* the reaction star-C4* → CCC* + C* on Al-terminated θ-CuAl2(001), star-C4: three bare carbon atoms around a fourth: harmonic transition-state theory on r2SCAN+rVV10//rev-vdW-DF2 (remark: the same calculation in rev-vdW-DF2 missed its lab check on barriers; the surface itself rearranges) 200 °C forward rate constant, log10(k/s⁻¹) 6.1, 300 °C forward rate constant, log10(k/s⁻¹) 7.4, 400 °C forward rate constant, log10(k/s⁻¹) 8.3, 300 °C reverse rate constant per site at unit coverages, log10(k/s⁻¹) -1.7
* polar orthorhombic (Pca21) Hf0.5Zr0.5O2 with N on 1.56% of the anion sites and F on 1.56% of the anion sites, fully relaxed, one Hf16Zr16O62NF special quasirandom structure (SQS), single-domain, x_1 along the long axis and x_3 along P, with P referenced to fluorite: PBEsol (remark: not checked against measurements) stiffness coefficient C44 85 GPa, stiffness coefficient C55 87 GPa, stiffness coefficient C66 125 GPa
* clean Si(001)-2×1, strained by −1.5% in its plane, reaction SiH2Cl2(g) → SiHCl2* + H* (dissociative adsorption) at the two atoms of one dimer (bare Si and bare Si), 2.29 nm² cell: RPBE//r2SCAN+rVV10 (remark: r2SCAN+rVV10 missed its lab check on barriers) activation energy from the adsorbed state 0.21 eV, ΔETS with reactants at infinite separation as reference 0.40 eV, reverse activation energy 2.00 eV, maximum uphill energy along the reaction pathway, from any state to any later one 0.40 eV
* zinc-blende SiGe, Si-site S, ordered phase of the alloy, minimum-energy defect configuration at each q: HSE06 (remark: not checked against measurements) defect relaxation volume in charge state +1 at EF = E_VBM 4.2 Å^3, relaxation volume in charge state +1 with the Fermi level at the conduction band minimum 1.4 Å^3, slope of defect formation energy vs. (001) biaxial tensile strain, charge state +1, Fermi level at VBM -29 meV/%, first derivative of the defect formation energy with respect to tensile strain, [110] uniaxial stress, q = +1, Fermi level pinned at the top of the valence band -14 meV/%
* ionizing collision of an electron with a free GeH2 molecule producing GeH + H⁺ + 2e: ωB97M-V//ωB97X-D3(BJ) (remark: not checked against measurements) reaction threshold energy from thermochemistry at 0 K 16.35 eV
* low-density a-InGaZnO4 model with ρ = 5.24 g·cm⁻³, O atom (bonded to 3 In and 1 Ga; to 2 In and 1 Ga without the defect; 3.27 Å from the defect) at interstitial H (charge -1; as H on metal; nearest metals Ga at 1.5 Å, Zn at 2.7 Å, Ga at 2.8 Å, Ga at 3.0 Å and In at 3.0 Å): r2SCAN (remark: such values missed their lab check; a learned potential made the glass; usually not the lowest form at this charge) ¹⁷O C_Q 1.94 MHz, electric field gradient asymmetry parameter 0.74
* amorphous In2O3, In atom (bonded to 5 O; to 6 O without the defect; 2.54 Å from the defect) at an O vacancy (charge 0; the missing O was bonded to 4 In; nearest metals In at 1.6 Å, In at 1.8 Å, In at 2.2 Å, In at 2.5 Å and In at 3.6 Å): r2SCAN (remark: such values missed their lab check, which had only other elements; a learned potential made the glass) ¹¹⁵In NQCC (C_Q) 238 MHz, electric field gradient asymmetry parameter 0.24
* S(OH)⁺ + OH + 2e⁻ channel in electron ionization of gas-phase S(OH)2: CCSD(T)//ωB97X-D3(BJ) (remark: not checked against measurements) reaction threshold energy from thermochemistry at 0 K 12.56 eV
* a-InZnO (In:Zn = 1:3), O atom (bonded to 2 In and 2 Zn; to 3 In and 1 Zn without the defect; 2.83 Å from the defect) at an O vacancy (charge +2; the missing O was bonded to 2 In and 2 Zn; nearest metals In at 1.6 Å, Zn at 2.8 Å, In at 2.8 Å, Zn at 3.2 Å and Zn at 3.2 Å): LAK on r2SCAN geometries (remark: such values missed their lab check; a learned potential made the glass; includes a lasting rearrangement of the glass) ¹⁷O C_Q 2.20 MHz
* one Li atom on defect-free freestanding single-layer 1T-TiS2, where the atom settles on the sheet: r2SCAN+rVV10 (remark: this method missed its lab check) perpendicular distance from the mid-plane of the sheet 2.73 Å
* aqueous H2O2 etch step on an oxidized Ti nitride surface (cluster Ti(OH)3-NHTi(OH)3, Ti-N bond broken, O-O bond kept), explicit solvation by 3 further H2O, 1 mol dm⁻³ etchant, mechanism in which the metal first coordinates the new ligand: PBE0-D3(BJ)/SMD//B3LYP-D4 (remark: this method missed its lab check; includes the metal's uptake of water; the metal may hold too few waters; forms with a further bridge, which can be much lower, were left out) Gibbs free energy change at 25 °C on going from the separated reactants to transition state 4 (breaking of the Ti-N bond) -21.0 kJ mol⁻¹, product-complex free energy at 25 °C, referenced to the free reactants -77.9 kJ mol⁻¹
* amorphous Ga2O3, O atom (bonded to 3 Ga; 2.16 Å from the defect) at interstitial H (charge +1; as a hydroxyl; nearest metals Ga at 2.3 Å, Ga at 2.6 Å, Ga at 2.7 Å, Ga at 2.8 Å and Ga at 2.9 Å): HSE06 on r2SCAN geometries (remark: such values missed their lab check; a learned potential made the glass; includes a lasting rearrangement of the glass) ¹⁷O C_Q 5.27 MHz
* bare Ru(0001) versus methylated amorphous SiO2 (a model of SiOCH), with 2.8 Si-CH3 and 1.4 OH per nm², initial uptake of (1-ethyl-1,4-cyclohexadiene)(ethylbenzene)ruthenium after the inhibitor bis(dimethylamino)dimethylsilane (100 Pa; a layer with a one-molecule gap in each cell wherever it stays, which leaves SiOCH with none), precursor at 10 Pa: transition-state theory on rev-vdW-DF2//r2SCAN+rVV10 (no better than guessing on published processes) (remark: this method missed its lab check on sticking probabilities; first steps on ideal surfaces, not a film's selectivity; one patch of a glass that a learned potential made; the limits are for a further step that takes 1 s or no time; the slab may have a lower form; this approach missed its lab check on selectivity; uptake on Ru(0001) is rough; uptake on SiOCH may be too low) minimum log10 ratio of the uptake rate on Ru(0001) to that on SiOCH at 150 °C 10.4, minimum log10 ratio of the uptake rate on Ru(0001) to that on SiOCH at 250 °C 6.1, minimum log10 ratio of the uptake rate on Ru(0001) to that on SiOCH at 350 °C 3.2, upper end of the range of log10(rate on Ru(0001) / rate on SiOCH) for uptake at 150 °C 15.8, upper end of the range of log10(rate on Ru(0001) / rate on SiOCH) for uptake at 250 °C 16.1, upper end of the range of log10(rate on Ru(0001) / rate on SiOCH) for uptake at 350 °C 15.4
* the aqueous cleavage of the Si-N bond of SiF3-N(SiH3)2 (a cluster model of silicon nitride) by water (helped by ethylenediamine), 3 further explicit waters, etchant at 1 mol/L, an alternative to the lowest path found, associative path: ωB97M-V/SMD//B3LYP-D4 (remark: this method missed its lab check; ωB97M-V's Si-N barriers are far below those from measured etch rates) ΔG‡ at 25 °C (maximum rise in G from the reactants or any prior minimum) 46.9 kJ mol⁻¹
* substitutional P at a top-layer Ni site of the Ni-terminated δ-Ni2Si(100) surface, lattice constants ordered b < a < c: BEEF-vdW on rescaled rev-vdW-DF2 geometries (remark: the same calculation in rev-vdW-DF2 missed its lab check on pure metals; metastable, as the impurity lies lower away from the site) segregation energy relative to the equivalent site 4.4 Å below the surface (negative if this site is favored) -2.38 eV
* amorphous In-Ga-Zn oxide (In:Ga:Zn = 2:1:1), O vacancy (charge +1; the missing O was bonded to 2 In and 2 Zn; nearest metals Zn at 1.9 Å, Zn at 2.0 Å, In at 2.4 Å, In at 2.5 Å and Ga at 3.3 Å): LAK on r2SCAN geometries (remark: not checked against measurements; a learned potential made the glass; it may ionize in a larger cell; this form is never the stable one in HSE06) standard deviation σ of the entire In, Ga and H hyperfine pattern in ESR 49.4 mT, standard deviation of the full EPR spectrum due to In, Ga and H hyperfine splittings excluding the largest-contributing nucleus 29.5 mT, effective fraction of the ~170-atom cell over which the spin is delocalised (participation ratio) 0.086